Simulation summary

GeTe (germanium(II) telluride) [No. 62] / an independent-particle absorption spectrum (r²SCAN+rVV10, shifted to G0W0's gap) / spread of the absorption onset energy E_onset between polarisations 0.10 eV / maximum theoretical power conversion efficiency (PCE) of a solar absorber layer 500 nm thick 13.4 % / abs. coeff. (1064 nm) 0.41 per μm / optical birefringence at 1064 nm 0.903 / optical constant n at 1064 nm 4.49 / calculated offset of the absorption edge above E_g 0.65 eV; vs experimental value: GeTe (R3m): refractive index 6
LiIn2SbS2 [No. 119], gap: HSE06, wavelength: 589, thickness: 500 / r²SCAN with independent particles and HSE06's gap / spread of the absorption onset energy E_onset between polarisations 0.58 eV / abs. coeff. (589 nm) 7.07 per μm / maximum theoretical power conversion efficiency (PCE) of a solar absorber layer 500 nm thick 20.9 % / high-frequency dielectric constant ε_∞ in the independent-particle approximation 7.91
KAgI2 [Cmc21], gap: HSE06, wavelength: 589, thickness: 500 / r²SCAN+rVV10 with independent particles and HSE06's gap / spread of the absorption onset energy E_onset between polarisations 0.21 eV / abs. coeff. (589 nm) 0.00 per μm / high-frequency dielectric constant ε_∞ in the independent-particle approximation 3.93 / V-number 16.3
CdInBr3 [Pm-3m], gap: HSE06, wavelength: 589, thickness: 500 / r²SCAN with independent particles and HSE06's gap / spread of the absorption onset energy E_onset between polarisations 0.00 eV / abs. coeff. (589 nm) 0.00 per μm / maximum theoretical power conversion efficiency (PCE) of a solar absorber layer 500 nm thick 5.3 % / high-frequency dielectric constant ε_∞ in the independent-particle approximation 4.41
Na2SnI4 [No. 69], gap: HSE06, wavelength: 589, thickness: 500 / r²SCAN with independent particles and HSE06's gap / spread of the absorption onset energy E_onset between polarisations 0.61 eV / abs. coeff. (589 nm) 0.00 per μm / maximum theoretical power conversion efficiency (PCE) of a solar absorber layer 500 nm thick 10.5 % / high-frequency dielectric constant ε_∞ in the independent-particle approximation 4.99
LaMgSnH [No. 187] / an independent-particle absorption spectrum (r²SCAN, shifted to G0W0's gap) / spread of the absorption onset energy E_onset between polarisations 0.12 eV / maximum theoretical power conversion efficiency (PCE) of a solar absorber layer 500 nm thick 13.8 % / abs. coeff. (1064 nm) 0.71 per μm / optical birefringence at 1064 nm 0.233 / optical constant n at 1064 nm 4.98 / calculated offset of the absorption edge above E_g 0.66 eV
Na2SnOTe [Immm], gap: own, wavelength: 589, thickness: 500 / r²SCAN with independent particles and r²SCAN's gap / spread of the absorption onset energy E_onset between polarisations 0.37 eV / abs. coeff. (589 nm) 16.61 per μm / maximum theoretical power conversion efficiency (PCE) of a solar absorber layer 500 nm thick 8.8 % / high-frequency dielectric constant ε_∞ in the independent-particle approximation 11.12
MgTiCl6 [R3], gap: G0W0, wavelength: 238, thickness: 500 / r²SCAN+rVV10 with independent particles and G0W0's gap / spread of the absorption onset energy E_onset between polarisations 0.09 eV / abs. coeff. (238 nm) 58.69 per μm / maximum theoretical power conversion efficiency (PCE) of a solar absorber layer 500 nm thick 0.0 % / high-frequency dielectric constant ε_∞ in the independent-particle approximation 3.59 / V-number 21.2
Hg3TiMoO2F8 [No. 7], gap: G0W0, wavelength: 589, thickness: 500 / r²SCAN with independent particles and G0W0's gap / spread of the absorption onset energy E_onset between polarisations 0.08 eV / abs. coeff. (589 nm) 0.00 per μm / high-frequency dielectric constant ε_∞ in the independent-particle approximation 3.49 / V-number 21.5
Na14F13 [No. 225] / r²SCAN with independent particles and HSE06's gap / spread of the absorption onset energy E_onset between polarisations 0.00 eV / abs. coeff. (589 nm) 0.00 per μm
NaNbO2 [No. 194] / r²SCAN with independent particles and HSE06's gap / spread of the absorption onset energy E_onset between polarisations 0.34 eV
3R-molybdenum(IV) telluride [No. 160] / r²SCAN+D4 with independent particles and HSE06's gap / spread of the absorption onset energy E_onset between polarisations 0.45 eV
Ba2MgMoO6 [No. 225], gap: G0W0, wavelength: 589, thickness: 500 / r²SCAN with independent particles and G0W0's gap / spread of the absorption onset energy E_onset between polarisations 0.00 eV / abs. coeff. (589 nm) 0.00 per μm / maximum theoretical power conversion efficiency (PCE) of a solar absorber layer 500 nm thick 0.0 % / high-frequency dielectric constant ε_∞ in the independent-particle approximation 4.66 / V-number 20.6
Zn4SbPI2 [I-4], gap: G0W0, wavelength: 1550, thickness: 500 / r²SCAN+rVV10 with independent particles and G0W0's gap / spread of the absorption onset energy E_onset between polarisations 0.21 eV / abs. coeff. (1550 nm) 0.00 per μm / maximum theoretical power conversion efficiency (PCE) of a solar absorber layer 500 nm thick 9.0 % / high-frequency dielectric constant ε_∞ in the independent-particle approximation 6.64
Ca4SnTe5 [I4/m], gap: HSE06, wavelength: 589, thickness: 500 / r²SCAN with independent particles and HSE06's gap / spread of the absorption onset energy E_onset between polarisations 0.86 eV / abs. coeff. (589 nm) 15.65 per μm / maximum theoretical power conversion efficiency (PCE) of a solar absorber layer 500 nm thick 26.3 % / high-frequency dielectric constant ε_∞ in the independent-particle approximation 8.50